DFT results

antipolar orthorhombic (Pbca) ZrO2 with Al on 6.25% of the cation sites and compensating vacancies on 1.56% of the O sites, clamped to the polar phase's (001) plane at +3% biaxial strain, in its own lowest orientation, one quasi-random Zr30Al2O63 cell | r²SCAN (remark: not checked against measurements) | shortest axis of the pseudocubic unit cell 4.907 angstrom | bpc (apc ≤ bpc ≤ cpc) 5.206 angstrom | longest pseudocubic lattice constant 5.434 angstrom
surface reaction MoF₆(ads) + H(ads) → MoF₅(ads) + HF(ads) on Si-terminated hexagonal MoSi₂(101̄1) | RPBE//rev-vdW-DF2 (remark: this method puts whole depositions too far uphill; the surface itself rearranges) | reaction energy with each species adsorbed separately 0.72 eV
amorphous InGaZnO4 (cooled at 270 K/ps), O atom (neighbours Zn at 1.93 Å (which has 4 O), Zn at 1.97 Å (3 O), In at 2.01 Å (4 O); 2.52 Å from the defect) at an O vacancy holding one H (charge -1; as H on metal; the missing O was bonded to 2 In, 1 Ga and 1 Zn; nearest metals Zn at 1.8 Å, In at 1.8 Å, Ga at 1.9 Å, In at 2.7 Å and Ga at 3.3 Å) | HSE06 ΔSCF on r2SCAN geometries (remark: not checked against measurements; a learned potential made the glass; it may ionize in a larger cell; metals trap two of the electrons, and in HSE06 such forms are almost never as stable as charge +1; includes a lasting rearrangement of the glass; without the cell's charged background, about 0.2 eV higher per unit of positive charge) | O 1s BE shift vs. mean O BE of the defect-free film -0.49 eV
Ir_2 cluster on the clean IrO₂(110) surface, lowest form found, unreacted with the surface | GGA-PBEsol (remark: the same calculation in r2SCAN+rVV10 missed its lab check; the thin slab distorts) | formation energy per atom relative to the bulk metal 2.49 eV | binding energy per atom relative to free atoms (positive = bound) 5.89 eV